HBr adsorbed on bare RuAl(110), coverage 1.00 per nm², intact by RPBE (remark: at best metastable, as a reacted form is lower in r2SCAN+rVV10) => shortest bond from adsorbate Br to surface Ru 2.74 Å